We ran PBE on the (001) surface plane of HfO₄Sn in P2/c (film thickness 7.9 Å) and found that its surface energy is 1.2 J/m². When the (010) surface plane of Ga₃InN₄ in Cm (film thickness 8.2 Å) is calculated with optB86b-vdW (remark: doubtful: it includes the strain energy of another functional's geometry), the surface energy is 1.8 J/m². We ran PET-OMat-S (machine-learned potential) on the (11-20) surface of Si2CGe in R3m (5.3 Å film) and found that its surface energy is 1.2 J/m². When the (010) surface plane of InSn in Cmme (film thickness 6.9 Å) is calculated with r2SCAN, the surface energy is 0.4 J/m². When the (001) surface of Si2C3 in C2/m (8.4 Å film) is calculated with Tersoff (force field), the surface energy is 2.2 J/m². We ran PET-OMat-S (machine-learned potential) on the (010) surface plane of PdSi₂Ti in P2₁/m (film thickness 3.5 Å) and found that its surface energy is 1.3 J/m². When the (110) surface plane of CN₂Nb₂V in I4/mmm (film thickness 6.5 Å) is calculated with PET-OMat-S (machine-learned potential), the surface energy is 1.0 J/m². When the (0001) surface plane of Lu₂O₃ in P3̄m1 (film thickness 5.6 Å) is calculated with PBE (remark: doubtful: it includes the strain energy of another functional's geometry), the surface energy is 0.5 J/m². We ran MACE-MPA-0 (machine-learned potential) on the (001) surface of ThSb in Fm-3m (9.4 Å film) and found that its surface energy is 0.7 J/m². When the (110) surface plane of BiHfPd in I4mm (film thickness 9.6 Å) is calculated with PBE, the surface energy is 1.0 J/m². We ran r2SCAN on the (010) surface plane of HfN₃TiZr in Imm2 (film thickness 4.4 Å) and found that its surface energy is 1.6 J/m². When the (110) surface of GeNiSi in F-43m (7.9 Å film) is calculated with PET-OMat-S (machine-learned potential), the surface energy is 0.9 J/m².